We ran r2SCAN on Rb2CdNpO6 [Fm-3m] and found that its states at the Fermi level is 0.46 per eV per atom.
When CrMn4Co10Si5 [R-3m] is calculated with r2SCAN, the states at the Fermi level is 0.27 per eV per atom.
When HfCrMn [Imma] is calculated with r2SCAN, the states at the Fermi level is 0.81 per eV per atom.
When TiMnFe [Imma] is calculated with r2SCAN, the states at the Fermi level is 0.64 per eV per atom.
When Sr3Al4 [Cmcm] is calculated with r2SCAN, the states at the Fermi level is 0.60 per eV per atom.
We ran r2SCAN on Pd8Au2Ge [C2/m] and found that its states at the Fermi level is 0.60 per eV per atom.
When TiVFe2 [Fm-3m] is calculated with r2SCAN, the states at the Fermi level is 0.65 per eV per atom.
When YPd [Cmcm] is calculated with r2SCAN, the states at the Fermi level is 0.65 per eV per atom.
When Sr4Pd2Cu [Cm] is calculated with r2SCAN, the states at the Fermi level is 0.40 per eV per atom.
We ran r2SCAN+rVV10 on Ho5CoSb2 [Pnma] and found that its states at the Fermi level is 0.55 per eV per atom.
When Ba2NiPt3Sb4 [P-4m2] is calculated with r2SCAN, the states at the Fermi level is 0.57 per eV per atom.
We ran r2SCAN on YAg6In6 [Immm] and found that its states at the Fermi level is 0.29 per eV per atom.
We ran r2SCAN on Ti3AuH3 [Pm-3n] and found that its states at the Fermi level is 0.34 per eV per atom.
When La3RuSn [P-1] is calculated with r2SCAN, the states at the Fermi level is 0.75 per eV per atom.
We ran r2SCAN on MgRhAuZn [F-43m] and found that its states at the Fermi level is 0.54 per eV per atom.
When Ag2Zn4Ga [C2/m] is calculated with r2SCAN, the states at the Fermi level is 0.23 per eV per atom.
When Cr3N2 [R-3c] is calculated with r2SCAN, the states at the Fermi level is 0.36 per eV per atom.
We ran r2SCAN on NbV2W [P4/mmm] and found that its states at the Fermi level is 1.15 per eV per atom.
When Y4RhIr2 [R-3m] is calculated with r2SCAN, the states at the Fermi level is 0.43 per eV per atom.
When Fe3PtSb8 [P2/m] is calculated with r2SCAN, the states at the Fermi level is 0.22 per eV per atom.
When La6AuAs5 [C2/m] is calculated with r2SCAN+rVV10, the states at the Fermi level is 0.48 per eV per atom.
We ran r2SCAN on Sr2Mg3Zn4 [Cmce] and found that its states at the Fermi level is 0.47 per eV per atom.
When YMgPdCu [F-43m] is calculated with r2SCAN, the states at the Fermi level is 0.62 per eV per atom.
When NbFeRh2 [P4/mmm] is calculated with r2SCAN, the states at the Fermi level is 0.50 per eV per atom.